crystal; symmetry; system; functional; remark; E_f [eV]
Ti₂Pt₂Se₅Te₃; P3m1, no. 156; neutral vacant selenium site (Va_Se) (site 1 of 5), 36-atom cell, μi = μi(pure element); PET-OMat-S (machine-learned potential); doubtful: it includes the strain energy of another functional's geometry; 1.44
Zr₂Ta₂MoC₅; C2/m, no. 12; neutral vacant zirconium site (Va_Zr), 30-atom cell, μi = μi(pure element); MACE-MPA-0 (machine-learned potential); -; 5.29